First-principles data

formula  space group  case  method  result
NiCoW2  C2/m  (010) surface, d_slab = 8.3 Å  HISS  electronic density of states near the Fermi level (within about 0.2 eV) 0.588 states/eV per atom
NbTa3C  C2/m  (110) surface, d_slab = 12.5 Å  optB88-vdW  electronic density of states near the Fermi level (within about 0.2 eV) 0.782 states/eV per atom
Ru3Pt2Ag  Cm  (010) surface, 8.1 Å film  mBEEF  electronic density of states near the Fermi level (within about 0.2 eV) 1.250 states/eV per atom
NiTa8  I4/mmm  (100) surface, d_slab = 9.5 Å  HSEsol  electronic density of states near the Fermi level (within about 0.2 eV) 0.719 states/eV per atom
TlAgO2  R-3m  (11-20) surface, d_slab = 6.9 Å  LDA  electronic density of states near the Fermi level (within about 0.2 eV) 0.187 states/eV per atom
NiMoP  Pnma  (010) surface, d_slab = 10.9 Å  r2SCAN  electronic density of states near the Fermi level (within about 0.2 eV) 0.558 states/eV per atom
ZnRh2Ge  Fm-3m  (110) surface, d_slab = 10.6 Å  OFR2  electronic density of states near the Fermi level (within about 0.2 eV) 0.389 states/eV per atom
Ni2Ru5  R-3m  (10-11) surface, d_slab = 11.4 Å  vdW-DF3-opt1  electronic density of states near the Fermi level (within about 0.2 eV) 1.329 states/eV per atom
Hf2CrRh  P4/mmm  -  PBEsol  electronic density of states near the Fermi level (within about 0.2 eV) 0.732 states/eV per atom; mean Fermi speed 2.974 10⁵ m/s; spin polarization near the Fermi level -45.60 %; polycrystalline shear modulus in the Voigt-Reuss-Hill approximation 72.34 GPa; Hill-averaged Young's modulus 190.4 GPa; single-crystal elastic constant C11 258.1 GPa
TcRb2Cl2Br4  I4/mmm  (101) surface, d_slab = 17.5 Å  optB86b-vdW  electronic density of states near the Fermi level (within about 0.2 eV) 1.417 states/eV per atom
BiZnCu  F-43m  (110) surface, d_slab = 8.7 Å  r2SCAN  electronic density of states near the Fermi level (within about 0.2 eV) 0.132 states/eV per atom
AlCu4Y5  P4/mmm  -  vdW-DF3-opt2  electronic density of states near the Fermi level (within about 0.2 eV) 0.614 states/eV per atom